{"formula": "CaPd(BO3)2", "sg": "R-3, No. 148", "case": "electron carriers", "xc": "r²SCAN+SOC", "S at carrier concentration 1e+18 cm⁻³ and T = 900 K [uV/K]": -854, "S at carrier concentration 1e+19 cm⁻³ and T = 900 K [uV/K]": -656, "S at carrier concentration 1e+20 cm⁻³ and T = 900 K [uV/K]": -457, "S at carrier concentration 1e+21 cm⁻³ and T = 900 K [uV/K]": -258}
{"formula": "InGa2AlS6", "sg": "C2/c, No. 15", "case": "electron carriers", "xc": "HSE06+SOC", "S at carrier concentration 1e+18 cm⁻³ and T = 600 K [uV/K]": -449, "S at carrier concentration 1e+19 cm⁻³ and T = 600 K [uV/K]": -267, "S at carrier concentration 1e+20 cm⁻³ and T = 600 K [uV/K]": -140, "S at carrier concentration 1e+21 cm⁻³ and T = 600 K [uV/K]": -55}